{"compound": "CsRuIrSi2", "space_group": "I-4m2", "method": "DFT-r2SCAN", "modulus of elasticity in shear [GPa]": 30, "Young's modulus (Y) [GPa]": 74}
{"compound": "HfTe5", "space_group": "Cmcm", "method": "r2SCAN+rVV10", "modulus of elasticity in shear [GPa]": 13, "Young's modulus (Y) [GPa]": 33}
{"compound": "MgLu2O4", "space_group": "Fd-3m, no. 227", "method": "DFT-r2SCAN", "modulus of elasticity in shear [GPa]": 73, "Young's modulus (Y) [GPa]": 186}
{"compound": "Al2W5B4", "space_group": "Immm, no. 71", "method": "DFT-r2SCAN", "modulus of elasticity in shear [GPa]": 177, "Young's modulus (Y) [GPa]": 440}